Relaxed structures from a DFT study of these cases:
- a 2-atom Sn cluster on bare GaAs(110)
- a single Sn adatom on bare GaAs(110)
- a 3-atom Sn cluster on bare GaAs(110)
- a 4-atom Sn cluster on bare GaAs(110)
- a 5-atom Sn cluster on bare GaAs(110)
- a 6-atom Sn cluster on bare GaAs(110)

They can include metastable forms and reference structures, such as a clean host or a free molecule. Learned potentials proposed many of the starting structures, and made any amorphous part.

A slab (As30Ga30Sn5), relaxed in r2SCAN+rVV10 with the first 24 atoms held:
65
Lattice="11.9803 0 0 0 11.2952 0 0 0 27" pbc="T T F"
As 1.997 1.584 2
As 5.99 1.584 2
As 9.984 1.584 2
As 1.997 7.231 2
As 5.99 7.231 2
As 9.984 7.231 2
Ga 0 0.396 2.671
Ga 3.993 0.396 2.671
Ga 7.987 0.396 2.671
Ga 0 6.044 2.671
Ga 3.993 6.044 2.671
Ga 7.987 6.044 2.671
Ga 1.997 2.787 4.159
Ga 5.99 2.787 4.159
Ga 9.984 2.787 4.159
As 0 4.21 4.238
As 3.993 4.21 4.238
As 7.987 4.21 4.238
Ga 1.997 8.434 4.159
Ga 5.99 8.434 4.159
Ga 9.984 8.434 4.159
As 0 9.858 4.238
As 3.993 9.858 4.238
As 7.987 9.858 4.238
Ga 3.968 0.007 6.218
As 1.96 1.397 6.199
As 6.001 1.376 6.184
As 9.99 1.436 6.238
Ga 7.994 5.645 6.249
Ga 4.005 5.651 6.239
Ga 11.978 5.657 6.241
As 2.004 7.066 6.213
As 6.005 7.088 6.223
As 9.976 7.086 6.26
Ga 11.952 11.243 6.263
Ga 8.015 11.272 6.251
Ga 2.003 2.8 8.194
Ga 5.995 2.763 8.174
Ga 10.009 2.933 8.195
As 4.012 4.181 8.186
Ga 5.927 8.532 8.214
As 11.951 9.729 8.242
As 3.957 9.947 8.204
As 0.056 4.296 8.259
As 7.941 4.268 8.264
Ga 2.064 8.386 8.278
As 8.017 9.879 8.292
Ga 9.932 8.269 8.451
Ga 0.06 0.276 9.754
Ga 8.017 0.447 9.85
Ga 4.058 5.601 10.16
As 2.121 1.375 10.266
As 5.915 1.498 10.346
As 10.108 1.597 10.341
Ga 7.865 5.682 10.329
As 5.877 7.266 10.267
Ga 11.916 5.58 10.386
As 2.074 7.069 10.352
Ga 4.053 10.931 10.488
As 9.92 7.069 10.607
Sn 6.134 3.87 11.727
Sn 3.985 8.452 12.01
Sn 1.472 3.228 12.081
Sn 10.661 3.599 12.199
Sn 3.75 4.895 12.888

A slab (As30Ga30Sn5), relaxed in r2SCAN+rVV10 with the first 24 atoms held:
65
Lattice="11.9803 0 0 0 11.2952 0 0 0 27" pbc="T T F"
As 1.997 1.584 2
As 5.99 1.584 2
As 9.984 1.584 2
As 1.997 7.231 2
As 5.99 7.231 2
As 9.984 7.231 2
Ga 0 0.396 2.671
Ga 3.993 0.396 2.671
Ga 7.987 0.396 2.671
Ga 0 6.044 2.671
Ga 3.993 6.044 2.671
Ga 7.987 6.044 2.671
Ga 1.997 2.787 4.159
Ga 5.99 2.787 4.159
Ga 9.984 2.787 4.159
As 0 4.21 4.238
As 3.993 4.21 4.238
As 7.987 4.21 4.238
Ga 1.997 8.434 4.159
Ga 5.99 8.434 4.159
Ga 9.984 8.434 4.159
As 0 9.858 4.238
As 3.993 9.858 4.238
As 7.987 9.858 4.238
Ga 8.024 0.025 6.218
As 1.974 1.441 6.246
As 5.984 1.385 6.185
As 10.021 1.436 6.242
Ga 3.964 5.647 6.232
Ga 7.998 5.645 6.233
As 5.984 7.052 6.192
As 9.996 7.062 6.204
Ga 3.955 11.293 6.232
Ga 0.009 5.619 6.265
As 1.986 7.087 6.257
Ga 0.014 11.255 6.269
Ga 6.049 8.528 8.134
Ga 5.995 2.783 8.174
As 3.992 4.207 8.183
As 7.98 4.201 8.184
Ga 9.945 8.469 8.201
As 3.992 9.866 8.231
As 8.007 9.958 8.218
Ga 1.996 2.79 8.326
As 11.943 4.216 8.3
As 0.021 9.831 8.301
Ga 9.935 2.732 8.351
Ga 2.034 8.364 8.387
Ga 3.942 0.325 9.91
Ga 11.947 0.401 9.872
Ga 0.089 6.048 9.904
As 6.006 7.095 10.128
Ga 7.996 5.543 10.217
Ga 3.995 5.595 10.19
As 6.051 1.497 10.304
As 9.895 7.142 10.274
Ga 8.15 11.162 10.383
As 1.985 1.59 10.51
As 9.943 1.575 10.524
As 2.108 7.151 10.582
Sn 5.658 3.849 11.639
Sn 5.841 9.406 11.686
Sn 9.126 9.055 12.142
Sn 8.187 4.43 12.774
Sn 6.942 7.16 12.937

A slab (As30Ga30Sn5), relaxed in r2SCAN+rVV10 with the first 24 atoms held:
65
Lattice="11.9803 0 0 0 11.2952 0 0 0 27" pbc="T T F"
As 1.997 1.584 2
As 5.99 1.584 2
As 9.984 1.584 2
As 1.997 7.231 2
As 5.99 7.231 2
As 9.984 7.231 2
Ga 0 0.396 2.671
Ga 3.993 0.396 2.671
Ga 7.987 0.396 2.671
Ga 0 6.044 2.671
Ga 3.993 6.044 2.671
Ga 7.987 6.044 2.671
Ga 1.997 2.787 4.159
Ga 5.99 2.787 4.159
Ga 9.984 2.787 4.159
As 0 4.21 4.238
As 3.993 4.21 4.238
As 7.987 4.21 4.238
Ga 1.997 8.434 4.159
Ga 5.99 8.434 4.159
Ga 9.984 8.434 4.159
As 0 9.858 4.238
As 3.993 9.858 4.238
As 7.987 9.858 4.238
As 2.015 1.383 6.214
As 5.993 1.397 6.227
As 9.978 1.367 6.17
Ga 0.033 5.701 6.193
Ga 7.943 5.715 6.182
As 2.035 7.11 6.247
As 9.979 7.068 6.2
Ga 0.016 11.268 6.244
Ga 3.981 5.612 6.269
As 5.939 7.12 6.26
Ga 4.003 11.244 6.289
Ga 7.974 11.248 6.27
Ga 9.975 2.912 8.021
As 0.014 4.249 8.117
As 8.003 4.332 8.14
Ga 1.911 2.732 8.245
Ga 6.06 2.846 8.198
As 11.953 9.82 8.198
As 3.971 4.144 8.275
Ga 10.014 8.335 8.295
As 8.027 9.822 8.275
Ga 1.969 8.386 8.382
Ga 6.01 8.412 8.399
As 3.985 9.92 8.395
Ga 4.032 6.001 9.843
Ga 3.95 0.513 10.025
As 9.969 1.905 10.245
Ga 0.106 5.539 10.183
Ga 7.934 5.662 10.227
Ga 7.847 11.225 10.259
As 1.692 1.444 10.425
As 6.128 1.657 10.379
As 10.091 7.016 10.379
Ga 0.13 10.779 10.424
As 1.998 7.094 10.492
As 6.022 7.17 10.526
Sn 8.154 3.335 11.719
Sn 11.805 3.232 11.771
Sn 11.356 8.814 12.175
Sn 9.558 11.075 12.232
Sn 9.848 2.201 13.886

A slab (As30Ga30Sn5), relaxed in r2SCAN+rVV10 with the first 24 atoms held:
65
Lattice="11.9803 0 0 0 11.2952 0 0 0 27" pbc="T T F"
As 1.997 1.584 2
As 5.99 1.584 2
As 9.984 1.584 2
As 1.997 7.231 2
As 5.99 7.231 2
As 9.984 7.231 2
Ga 0 0.396 2.671
Ga 3.993 0.396 2.671
Ga 7.987 0.396 2.671
Ga 0 6.044 2.671
Ga 3.993 6.044 2.671
Ga 7.987 6.044 2.671
Ga 1.997 2.787 4.159
Ga 5.99 2.787 4.159
Ga 9.984 2.787 4.159
As 0 4.21 4.238
As 3.993 4.21 4.238
As 7.987 4.21 4.238
Ga 1.997 8.434 4.159
Ga 5.99 8.434 4.159
Ga 9.984 8.434 4.159
As 0 9.858 4.238
As 3.993 9.858 4.238
As 7.987 9.858 4.238
Ga 4.015 0.009 6.235
Ga 7.964 0.009 6.235
Ga 11.979 0.086 6.179
As 2.026 1.452 6.236
As 9.952 1.452 6.236
As 2.002 7.018 6.174
As 9.976 7.018 6.175
As 5.989 7.061 6.248
As 5.989 1.465 6.252
Ga -0.001 5.599 6.271
Ga 4.011 5.597 6.271
Ga 7.967 5.598 6.27
Ga 1.947 8.583 8.016
Ga 10.033 8.582 8.018
As 0 9.982 8.147
As 0 4.139 8.239
As 4.002 9.877 8.236
As 7.978 9.878 8.237
As 3.963 4.178 8.297
As 8.017 4.181 8.297
Ga 5.99 8.434 8.303
Ga 1.962 2.684 8.393
Ga 10.017 2.685 8.392
Ga 5.99 2.77 8.377
Ga 4.057 6.038 9.841
Ga 7.923 6.04 9.842
Ga 3.953 0.361 9.902
Ga 8.03 0.362 9.902
As 1.909 7.202 10.063
As 10.071 7.202 10.066
Ga 0.001 5.565 10.181
Ga 0.001 11.195 10.274
As 1.927 1.484 10.53
As 5.991 1.53 10.512
As 10.056 1.485 10.528
As 5.989 7.297 10.535
Sn 1.618 9.193 11.967
Sn 10.371 9.194 11.968
Sn 1.58 5.772 12.526
Sn 10.41 5.767 12.526
Sn 0.003 7.785 14.091

A slab (As30Ga30Sn5), relaxed in PBEsol with the first 24 atoms held:
65
Lattice="11.9803 0 0 0 11.2952 0 0 0 27" pbc="T T F"
As 1.997 1.584 2
As 5.99 1.584 2
As 9.984 1.584 2
As 1.997 7.231 2
As 5.99 7.231 2
As 9.984 7.231 2
Ga 0 0.396 2.671
Ga 3.993 0.396 2.671
Ga 7.987 0.396 2.671
Ga 0 6.044 2.671
Ga 3.993 6.044 2.671
Ga 7.987 6.044 2.671
Ga 1.997 2.787 4.159
Ga 5.99 2.787 4.159
Ga 9.984 2.787 4.159
As 0 4.21 4.238
As 3.993 4.21 4.238
As 7.987 4.21 4.238
Ga 1.997 8.434 4.159
Ga 5.99 8.434 4.159
Ga 9.984 8.434 4.159
As 0 9.858 4.238
As 3.993 9.858 4.238
As 7.987 9.858 4.238
Ga 3.968 0.008 6.223
As 1.958 1.396 6.201
As 6.006 1.372 6.184
As 9.992 1.44 6.24
Ga 4.008 5.659 6.235
Ga 11.976 5.665 6.238
As 2.004 7.074 6.217
As 6.007 7.099 6.232
Ga 7.994 5.649 6.253
As 9.974 7.098 6.27
Ga 11.951 11.241 6.27
Ga 8.021 11.271 6.256
Ga 6 2.745 8.189
Ga 1.996 2.788 8.206
Ga 10.009 2.933 8.204
As 4.015 4.161 8.163
Ga 5.925 8.548 8.227
As 3.953 9.968 8.235
As 0.059 4.298 8.255
As 7.937 4.266 8.273
Ga 2.07 8.395 8.286
As 11.951 9.733 8.257
As 8.02 9.887 8.307
Ga 9.932 8.268 8.476
Ga 0.076 0.306 9.757
Ga 7.999 0.48 9.851
Ga 4.082 5.579 10.123
As 2.132 1.411 10.309
Ga 7.886 5.665 10.343
As 2.09 7.04 10.342
As 5.891 7.255 10.269
As 5.886 1.515 10.379
As 10.105 1.613 10.355
Ga 11.931 5.568 10.381
As 9.936 7.062 10.634
Ga 4.048 10.91 10.552
Sn 6.118 3.903 11.727
Sn 3.976 8.346 12.021
Sn 1.409 3.305 12.075
Sn 10.581 3.648 12.159
Sn 3.721 4.964 12.849

A slab (As30Ga30Sn5), relaxed in rev-vdW-DF2 with the first 24 atoms held:
65
Lattice="11.9803 0 0 0 11.2952 0 0 0 27" pbc="T T F"
As 1.997 1.584 2
As 5.99 1.584 2
As 9.984 1.584 2
As 1.997 7.231 2
As 5.99 7.231 2
As 9.984 7.231 2
Ga 0 0.396 2.671
Ga 3.993 0.396 2.671
Ga 7.987 0.396 2.671
Ga 0 6.044 2.671
Ga 3.993 6.044 2.671
Ga 7.987 6.044 2.671
Ga 1.997 2.787 4.159
Ga 5.99 2.787 4.159
Ga 9.984 2.787 4.159
As 0 4.21 4.238
As 3.993 4.21 4.238
As 7.987 4.21 4.238
Ga 1.997 8.434 4.159
Ga 5.99 8.434 4.159
Ga 9.984 8.434 4.159
As 0 9.858 4.238
As 3.993 9.858 4.238
As 7.987 9.858 4.238
As 1.958 1.41 6.241
As 6.003 1.383 6.223
As 9.993 1.45 6.28
Ga 4.006 5.637 6.284
Ga 7.993 5.631 6.295
Ga 11.978 5.644 6.287
As 2.005 7.074 6.256
As 6.005 7.097 6.266
As 9.975 7.095 6.304
Ga 11.952 11.234 6.305
Ga 3.966 11.293 6.261
Ga 8.02 11.264 6.291
Ga 6.001 2.74 8.266
Ga 1.996 2.786 8.288
Ga 10.01 2.925 8.287
As 4.016 4.179 8.272
Ga 5.916 8.526 8.3
As 11.953 9.723 8.311
As 3.951 9.972 8.303
As 0.058 4.315 8.361
As 7.938 4.28 8.36
Ga 2.076 8.37 8.369
As 8.018 9.876 8.36
Ga 9.932 8.25 8.545
Ga 0.07 0.26 9.885
Ga 8.001 0.427 9.983
Ga 4.078 5.576 10.288
As 2.138 1.391 10.413
As 5.888 7.285 10.399
As 5.886 1.504 10.482
As 10.101 1.599 10.474
Ga 11.912 5.567 10.541
Ga 7.886 5.675 10.475
As 2.081 7.064 10.485
Ga 4.05 10.895 10.649
As 9.93 7.111 10.76
Sn 6.164 3.867 11.908
Sn 3.985 8.415 12.188
Sn 1.439 3.227 12.27
Sn 10.591 3.602 12.361
Sn 3.743 4.921 13.058

A slab (As30Ga30Sn5), relaxed in PBEsol with the first 24 atoms held:
65
Lattice="11.9803 0 0 0 11.2952 0 0 0 27" pbc="T T F"
As 1.997 1.584 2
As 5.99 1.584 2
As 9.984 1.584 2
As 1.997 7.231 2
As 5.99 7.231 2
As 9.984 7.231 2
Ga 0 0.396 2.671
Ga 3.993 0.396 2.671
Ga 7.987 0.396 2.671
Ga 0 6.044 2.671
Ga 3.993 6.044 2.671
Ga 7.987 6.044 2.671
Ga 1.997 2.787 4.159
Ga 5.99 2.787 4.159
Ga 9.984 2.787 4.159
As 0 4.21 4.238
As 3.993 4.21 4.238
As 7.987 4.21 4.238
Ga 1.997 8.434 4.159
Ga 5.99 8.434 4.159
Ga 9.984 8.434 4.159
As 0 9.858 4.238
As 3.993 9.858 4.238
As 7.987 9.858 4.238
As 2.018 1.389 6.218
As 5.989 1.405 6.234
As 9.973 1.365 6.166
Ga 0.035 5.706 6.194
Ga 7.94 5.716 6.185
As 9.977 7.07 6.204
Ga 0.018 11.275 6.24
Ga 3.98 5.614 6.275
As 2.037 7.12 6.257
As 5.935 7.128 6.268
Ga 4.004 11.244 6.293
Ga 7.967 11.248 6.273
Ga 9.977 2.91 8.02
As 0.015 4.252 8.127
Ga 6.059 2.85 8.215
As 8.009 4.337 8.157
As 11.945 9.828 8.197
Ga 1.914 2.726 8.261
As 3.968 4.151 8.288
Ga 10.012 8.331 8.305
As 8.026 9.818 8.281
Ga 1.962 8.396 8.396
Ga 6.003 8.412 8.414
As 3.983 9.924 8.404
Ga 4.014 6.029 9.843
Ga 3.956 0.542 10.02
As 10.004 1.886 10.245
Ga 0.106 5.545 10.193
Ga 7.922 5.663 10.247
Ga 7.87 11.236 10.266
As 1.683 1.46 10.444
As 6.15 1.672 10.401
As 10.085 7.015 10.393
Ga 0.114 10.801 10.422
As 1.972 7.128 10.525
As 6.013 7.181 10.553
Sn 8.181 3.325 11.718
Sn 11.816 3.248 11.773
Sn 11.402 8.793 12.139
Sn 9.602 11.072 12.235
Sn 9.88 2.205 13.862

A slab (As30Ga30Sn5), relaxed in rev-vdW-DF2 with the first 24 atoms held:
65
Lattice="11.9803 0 0 0 11.2952 0 0 0 27" pbc="T T F"
As 1.997 1.584 2
As 5.99 1.584 2
As 9.984 1.584 2
As 1.997 7.231 2
As 5.99 7.231 2
As 9.984 7.231 2
Ga 0 0.396 2.671
Ga 3.993 0.396 2.671
Ga 7.987 0.396 2.671
Ga 0 6.044 2.671
Ga 3.993 6.044 2.671
Ga 7.987 6.044 2.671
Ga 1.997 2.787 4.159
Ga 5.99 2.787 4.159
Ga 9.984 2.787 4.159
As 0 4.21 4.238
As 3.993 4.21 4.238
As 7.987 4.21 4.238
Ga 1.997 8.434 4.159
Ga 5.99 8.434 4.159
Ga 9.984 8.434 4.159
As 0 9.858 4.238
As 3.993 9.858 4.238
As 7.987 9.858 4.238
As 9.975 1.378 6.213
Ga 0.032 5.688 6.239
Ga 7.945 5.699 6.23
As 9.978 7.078 6.243
As 2.016 1.397 6.258
As 5.992 1.41 6.269
Ga 3.979 5.603 6.312
As 2.033 7.122 6.292
As 5.939 7.129 6.303
Ga 4.003 11.235 6.33
Ga 7.971 11.237 6.313
Ga 0.016 11.26 6.285
Ga 9.976 2.884 8.13
As 0.012 4.258 8.216
As 8.011 4.344 8.243
Ga 1.91 2.713 8.343
Ga 6.063 2.838 8.288
As 11.947 9.839 8.289
As 3.97 4.153 8.355
Ga 10.018 8.321 8.384
As 8.032 9.828 8.359
Ga 1.962 8.38 8.47
Ga 6.009 8.403 8.485
As 3.983 9.92 8.465
Ga 4.031 6.004 9.977
Ga 3.951 0.502 10.159
Ga 0.117 5.543 10.315
As 9.993 1.888 10.401
Ga 7.917 5.673 10.365
Ga 7.834 11.198 10.404
As 6.133 1.682 10.515
As 10.089 7.027 10.514
As 1.679 1.456 10.568
As 1.993 7.139 10.644
Ga 0.121 10.763 10.564
As 6.018 7.219 10.68
Sn 8.151 3.346 11.882
Sn 11.824 3.259 11.95
Sn 11.393 8.778 12.344
Sn 9.547 11.058 12.421
Sn 9.847 2.219 14.078

A slab (As30Ga30Sn6), relaxed in r2SCAN+rVV10 with the first 24 atoms held:
66
Lattice="11.9803 0 0 0 11.2952 0 0 0 27" pbc="T T F"
As 1.997 1.584 2
As 5.99 1.584 2
As 9.984 1.584 2
As 1.997 7.231 2
As 5.99 7.231 2
As 9.984 7.231 2
Ga 0 0.396 2.671
Ga 3.993 0.396 2.671
Ga 7.987 0.396 2.671
Ga 0 6.044 2.671
Ga 3.993 6.044 2.671
Ga 7.987 6.044 2.671
Ga 1.997 2.787 4.159
Ga 5.99 2.787 4.159
Ga 9.984 2.787 4.159
As 0 4.21 4.238
As 3.993 4.21 4.238
As 7.987 4.21 4.238
Ga 1.997 8.434 4.159
Ga 5.99 8.434 4.159
Ga 9.984 8.434 4.159
As 0 9.858 4.238
As 3.993 9.858 4.238
As 7.987 9.858 4.238
Ga 3.975 0.003 6.23
As 1.981 1.432 6.245
As 6.001 1.387 6.186
As 10.004 1.418 6.213
Ga 3.972 5.657 6.219
Ga 8.001 5.655 6.236
As 1.97 7.07 6.219
As 5.984 7.051 6.197
As 9.993 7.087 6.248
Ga 11.966 5.627 6.255
Ga 0.009 11.258 6.275
Ga 8.012 11.275 6.252
Ga 6.015 2.793 8.173
Ga 9.942 2.844 8.203
As 3.992 4.175 8.159
As 7.97 4.271 8.231
Ga 2.038 8.46 8.237
Ga 6.005 8.454 8.192
As 4.007 9.877 8.193
As 7.989 9.863 8.235
Ga 2.001 2.742 8.346
As 0.016 4.237 8.293
As 11.959 9.867 8.334
Ga 9.946 8.394 8.354
Ga 0.03 0.457 9.918
Ga 11.924 6.065 9.915
Ga 4.161 5.715 10.001
As 5.872 1.316 10.163
As 9.833 1.531 10.263
As 6.134 7.082 10.262
Ga 3.804 11.148 10.278
Ga 7.973 11.189 10.298
Ga 8.174 5.488 10.385
As 2.15 7.098 10.352
As 2.042 1.595 10.522
As 9.945 7.244 10.546
Sn 5.719 3.677 11.663
Sn 5.414 8.993 12.015
Sn 2.613 9.193 12.116
Sn 8.974 3.394 12.166
Sn 8.002 10.038 12.747
Sn 6.778 1.456 12.948

A slab (As30Ga30Sn6), relaxed in r2SCAN+rVV10 with the first 24 atoms held:
66
Lattice="11.9803 0 0 0 11.2952 0 0 0 27" pbc="T T F"
As 1.997 1.584 2
As 5.99 1.584 2
As 9.984 1.584 2
As 1.997 7.231 2
As 5.99 7.231 2
As 9.984 7.231 2
Ga 0 0.396 2.671
Ga 3.993 0.396 2.671
Ga 7.987 0.396 2.671
Ga 0 6.044 2.671
Ga 3.993 6.044 2.671
Ga 7.987 6.044 2.671
Ga 1.997 2.787 4.159
Ga 5.99 2.787 4.159
Ga 9.984 2.787 4.159
As 0 4.21 4.238
As 3.993 4.21 4.238
As 7.987 4.21 4.238
Ga 1.997 8.434 4.159
Ga 5.99 8.434 4.159
Ga 9.984 8.434 4.159
As 0 9.858 4.238
As 3.993 9.858 4.238
As 7.987 9.858 4.238
As 1.97 1.37 6.167
As 6.002 1.389 6.197
As 9.975 1.393 6.245
Ga 4.008 5.729 6.177
Ga 8.031 5.659 6.232
Ga 11.945 5.662 6.226
As 1.968 7.08 6.223
As 6.038 7.091 6.239
Ga 3.993 11.273 6.23
As 9.986 7.143 6.271
Ga 7.984 11.242 6.279
Ga 11.959 11.233 6.293
Ga 2.038 2.839 8.087
As 3.995 4.245 8.057
Ga 5.967 2.846 8.152
As 8.016 4.2 8.202
As 11.961 4.186 8.186
As 3.983 9.805 8.175
Ga 9.998 2.717 8.322
Ga 1.983 8.418 8.292
Ga 5.949 8.397 8.338
Ga 10.001 8.503 8.378
As 0.038 9.925 8.387
As 7.944 9.896 8.38
Ga 11.849 5.94 9.829
Ga 8.018 5.946 9.864
Ga 4.056 0.019 10.037
Ga 8.056 0.501 9.96
As 2.151 1.592 10.13
Ga 3.934 5.292 10.234
As 5.888 1.639 10.253
As 2.036 6.911 10.294
Ga 0.048 0.15 10.387
As 5.839 6.908 10.383
As 9.948 7.222 10.537
As 10.066 1.666 10.556
Sn 3.806 2.962 11.794
Sn 4.325 10.279 12.411
Sn 1.3 10.625 12.626
Sn 2.334 7.96 12.777
Sn 5.374 7.695 13.008
Sn 3.216 1.05 14.144

A slab (As30Ga30Sn6), relaxed in r2SCAN+rVV10 with the first 24 atoms held:
66
Lattice="11.9803 0 0 0 11.2952 0 0 0 27" pbc="T T F"
As 1.997 1.584 2
As 5.99 1.584 2
As 9.984 1.584 2
As 1.997 7.231 2
As 5.99 7.231 2
As 9.984 7.231 2
Ga 0 0.396 2.671
Ga 3.993 0.396 2.671
Ga 7.987 0.396 2.671
Ga 0 6.044 2.671
Ga 3.993 6.044 2.671
Ga 7.987 6.044 2.671
Ga 1.997 2.787 4.159
Ga 5.99 2.787 4.159
Ga 9.984 2.787 4.159
As 0 4.21 4.238
As 3.993 4.21 4.238
As 7.987 4.21 4.238
Ga 1.997 8.434 4.159
Ga 5.99 8.434 4.159
Ga 9.984 8.434 4.159
As 0 9.858 4.238
As 3.993 9.858 4.238
As 7.987 9.858 4.238
Ga 0.021 0 6.24
Ga 3.97 0 6.241
Ga 7.985 0.013 6.226
As 5.977 1.42 6.194
As 9.993 1.419 6.193
Ga 7.986 5.656 6.232
As 5.966 7.035 6.2
As 10.005 7.035 6.2
As 1.996 7.08 6.241
As 1.996 1.452 6.273
Ga 0.037 5.608 6.263
Ga 3.954 5.607 6.264
Ga 6.034 2.84 8.178
Ga 9.937 2.839 8.177
As 7.986 4.302 8.237
Ga 6.016 8.432 8.197
Ga 9.957 8.432 8.198
As 4.008 9.87 8.22
As 7.987 9.876 8.188
As 11.965 9.87 8.219
As 0.02 4.19 8.291
As 3.973 4.192 8.296
Ga 1.996 8.456 8.294
Ga 1.997 2.667 8.454
Ga 0.046 6.035 9.871
Ga 3.947 6.04 9.874
Ga 0.012 0.063 10.177
Ga 3.979 0.063 10.18
As 6.023 1.501 10.204
As 9.949 1.5 10.204
Ga 7.985 11.286 10.207
As 6.085 7.129 10.337
As 9.89 7.128 10.338
Ga 7.989 5.247 10.544
As 1.994 7.29 10.513
As 1.994 1.424 10.634
Sn 5.67 9.521 11.568
Sn 10.315 9.517 11.573
Sn 6.338 3.397 12.109
Sn 9.634 3.392 12.112
Sn 7.992 10.447 12.918
Sn 7.982 1.911 14.034

A slab (As30Ga30Sn6), relaxed in PBEsol with the first 24 atoms held:
66
Lattice="11.9803 0 0 0 11.2952 0 0 0 27" pbc="T T F"
As 1.997 1.584 2
As 5.99 1.584 2
As 9.984 1.584 2
As 1.997 7.231 2
As 5.99 7.231 2
As 9.984 7.231 2
Ga 0 0.396 2.671
Ga 3.993 0.396 2.671
Ga 7.987 0.396 2.671
Ga 0 6.044 2.671
Ga 3.993 6.044 2.671
Ga 7.987 6.044 2.671
Ga 1.997 2.787 4.159
Ga 5.99 2.787 4.159
Ga 9.984 2.787 4.159
As 0 4.21 4.238
As 3.993 4.21 4.238
As 7.987 4.21 4.238
Ga 1.997 8.434 4.159
Ga 5.99 8.434 4.159
Ga 9.984 8.434 4.159
As 0 9.858 4.238
As 3.993 9.858 4.238
As 7.987 9.858 4.238
Ga 3.973 0.008 6.229
As 6.001 1.392 6.191
As 10.006 1.423 6.218
Ga 3.969 5.661 6.221
Ga 8.005 5.658 6.236
As 1.968 7.076 6.223
As 5.984 7.052 6.201
As 1.979 1.441 6.251
Ga 11.967 5.627 6.26
As 9.998 7.093 6.253
Ga 0.01 11.259 6.28
Ga 8.013 11.278 6.254
Ga 6.017 2.799 8.185
Ga 9.944 2.842 8.218
As 3.989 4.177 8.167
As 7.973 4.281 8.242
Ga 6.003 8.446 8.207
Ga 2.038 8.46 8.249
As 4.01 9.88 8.197
As 7.989 9.86 8.238
As 0.013 4.245 8.308
As 11.957 9.868 8.342
Ga 1.997 2.741 8.362
Ga 9.947 8.389 8.366
Ga 0.045 0.467 9.92
Ga 11.91 6.09 9.923
Ga 4.163 5.728 10.007
As 5.878 1.298 10.163
As 9.834 1.527 10.281
As 6.146 7.087 10.293
Ga 3.8 11.146 10.282
Ga 7.977 11.176 10.309
Ga 8.183 5.487 10.401
As 2.149 7.113 10.371
As 2.058 1.608 10.547
As 9.925 7.273 10.579
Sn 5.754 3.69 11.62
Sn 5.409 9.035 12.005
Sn 2.607 9.216 12.106
Sn 8.958 3.384 12.158
Sn 8.002 10.031 12.755
Sn 6.767 1.44 12.926

A slab (As30Ga30Sn6), relaxed in rev-vdW-DF2 with the first 24 atoms held:
66
Lattice="11.9803 0 0 0 11.2952 0 0 0 27" pbc="T T F"
As 1.997 1.584 2
As 5.99 1.584 2
As 9.984 1.584 2
As 1.997 7.231 2
As 5.99 7.231 2
As 9.984 7.231 2
Ga 0 0.396 2.671
Ga 3.993 0.396 2.671
Ga 7.987 0.396 2.671
Ga 0 6.044 2.671
Ga 3.993 6.044 2.671
Ga 7.987 6.044 2.671
Ga 1.997 2.787 4.159
Ga 5.99 2.787 4.159
Ga 9.984 2.787 4.159
As 0 4.21 4.238
As 3.993 4.21 4.238
As 7.987 4.21 4.238
Ga 1.997 8.434 4.159
Ga 5.99 8.434 4.159
Ga 9.984 8.434 4.159
As 0 9.858 4.238
As 3.993 9.858 4.238
As 7.987 9.858 4.238
As 6.001 1.397 6.23
As 5.985 7.059 6.238
As 1.978 1.445 6.29
As 10.004 1.429 6.255
Ga 3.971 5.646 6.261
Ga 8.004 5.642 6.282
Ga 11.969 5.616 6.298
As 1.971 7.082 6.261
As 9.997 7.097 6.291
Ga 0.009 11.247 6.319
Ga 3.972 11.287 6.275
Ga 8.012 11.265 6.293
As 3.992 4.171 8.239
Ga 6.025 2.777 8.27
Ga 9.936 2.829 8.294
As 7.97 4.292 8.332
Ga 2.04 8.447 8.328
Ga 5.998 8.44 8.28
As 4.008 9.895 8.292
As 7.989 9.868 8.316
Ga 1.999 2.723 8.443
As 0.012 4.241 8.372
Ga 9.945 8.376 8.445
As 11.958 9.873 8.415
Ga 0.047 0.451 10.06
Ga 4.159 5.711 10.117
Ga 11.902 6.056 10.056
As 5.889 1.306 10.304
As 9.832 1.539 10.4
As 6.143 7.093 10.398
Ga 3.804 11.134 10.428
Ga 7.99 11.152 10.437
Ga 8.182 5.472 10.542
As 2.14 7.108 10.49
As 2.062 1.631 10.679
As 9.925 7.287 10.701
Sn 5.719 3.678 11.83
Sn 5.408 8.987 12.202
Sn 9.003 3.391 12.348
Sn 2.573 9.202 12.29
Sn 8.067 9.973 12.898
Sn 6.778 1.413 13.12

A slab (As30Ga30Sn6), relaxed in PBEsol with the first 24 atoms held:
66
Lattice="11.9803 0 0 0 11.2952 0 0 0 27" pbc="T T F"
As 1.997 1.584 2
As 5.99 1.584 2
As 9.984 1.584 2
As 1.997 7.231 2
As 5.99 7.231 2
As 9.984 7.231 2
Ga 0 0.396 2.671
Ga 3.993 0.396 2.671
Ga 7.987 0.396 2.671
Ga 0 6.044 2.671
Ga 3.993 6.044 2.671
Ga 7.987 6.044 2.671
Ga 1.997 2.787 4.159
Ga 5.99 2.787 4.159
Ga 9.984 2.787 4.159
As 0 4.21 4.238
As 3.993 4.21 4.238
As 7.987 4.21 4.238
Ga 1.997 8.434 4.159
Ga 5.99 8.434 4.159
Ga 9.984 8.434 4.159
As 0 9.858 4.238
As 3.993 9.858 4.238
As 7.987 9.858 4.238
As 1.968 1.373 6.172
As 6.002 1.394 6.202
As 9.974 1.398 6.248
Ga 4.009 5.735 6.178
Ga 8.034 5.662 6.234
Ga 11.942 5.665 6.228
As 1.966 7.084 6.227
As 6.042 7.096 6.243
Ga 3.992 11.274 6.235
As 9.987 7.151 6.275
Ga 7.984 11.244 6.281
Ga 11.958 11.233 6.296
Ga 2.039 2.841 8.1
As 3.993 4.256 8.072
Ga 5.963 2.848 8.164
As 8.015 4.202 8.208
As 11.96 4.187 8.193
As 3.981 9.8 8.181
Ga 9.995 2.715 8.332
Ga 1.981 8.406 8.309
Ga 5.951 8.391 8.354
Ga 10.002 8.504 8.385
As 0.041 9.927 8.395
As 7.943 9.899 8.383
Ga 11.845 5.956 9.827
Ga 8.02 5.964 9.863
Ga 4.049 0.015 10.047
Ga 8.06 0.514 9.955
As 2.154 1.6 10.156
As 5.88 1.639 10.267
Ga 3.937 5.288 10.265
As 2.04 6.915 10.321
Ga 0.04 0.157 10.389
As 5.835 6.914 10.408
As 10.068 1.683 10.576
As 9.948 7.243 10.552
Sn 3.832 2.951 11.804
Sn 4.353 10.297 12.428
Sn 1.337 10.671 12.611
Sn 2.343 7.996 12.79
Sn 5.354 7.694 13.022
Sn 3.236 1.076 14.137
